DFT results

Q: What does ωB97M(2)//PBE0-D3(BJ) give for the gas-phase reaction SiH3(NEt2) + HF → SiH2F(NEt2) + H2?
A: The 298 K reaction enthalpy is -145.0 kJ/mol.

Q: What does PBE0-D3(BJ) give for the gas-phase reaction In(OiPr) → InH + Me2CO (remark: not checked against measurements)?
A: The 298 K reaction enthalpy is 151.0 kJ/mol and the ΔS of reaction at T = 298 K and p = 1 bar is 144 J/(mol K).

Task: estimate the r2SCAN-D4//ωB97X-D3(BJ) result for the gas-phase reaction NH3 + Si(OCH3)(OSiH3)3 → Si(OH)(OSiH3)3 + CH3NH2 (second reactant: a molecular model of a methoxy group; surface modeled: silica) (remark: not checked against measurements).
Answer: ΔHr(T = 298 K) -7.8 kJ/mol

Task: estimate the r2SCAN-D4//PBE0-D3(BJ) result for the gas-phase reaction Ru(C6H6)(tmm) → Ru(tmm) + C6H6 (tmm: trimethylenemethane) (remark: not checked against measurements).
Answer: ΔHr(T = 298 K) 297.1 kJ/mol

Q: What does CCSD(T)//PBE0-D3(BJ) give for the gas-phase reaction Rh(Me-amd)(CO)2 → Rh(CO)2 + Me-amd (Me-amd: N,N'-dimethylacetamidinate) (remark: not checked against measurements; the program warned about an electronic state)?
A: The ΔHr(T = 298 K) is 414.1 kJ/mol.

Task: estimate the CCSD(T)//PBE0-D3(BJ) result for the gas-phase reaction InMe2(nBu) → InHMe2 + C4H8 (C4H8: 1-butene) (remark: not checked against measurements).
Answer: 298 K reaction enthalpy 95.1 kJ/mol

Q: What does CCSD(T)//PBE0-D3(BJ) give for the gas-phase reaction AlBr → Al + Br (remark: not checked against measurements)?
A: The ΔHr(T = 298 K) is 432.3 kJ/mol.

Task: estimate the ωB97M(2)//PBE0-D3(BJ) result for the gas-phase reaction Mo(OiPr)5 → Mo(OH)(OiPr)4 + propene (remark: not checked against measurements).
Answer: 298 K reaction enthalpy 73.1 kJ/mol